First-principles data

compound, symmetry, case, functional, remark, result
monoclinic hafnium dioxide, P2_1/c, strontium–silicon defect pair (Sr_{Hf}–Si_{Hf}), HSE06, the host may rearrange around Si_Hf–Sr_Hf(0), metastable acceptor ionization energy (0/-) 1.76 eV; metastable trap depth Ec − Et (0/-) 3.93 eV
monoclinic ZrO2, P21/c, Ge on Zr's site next to Si on Zr's site, HSE06, -, metastable acceptor ionization energy (0/-) 4.07 eV; metastable trap depth Ec − Et (0/-) 1.14 eV; metastable trap level Et − Ev (-/2-) 3.18 eV; metastable trap depth Ec − Et (-/2-) 2.03 eV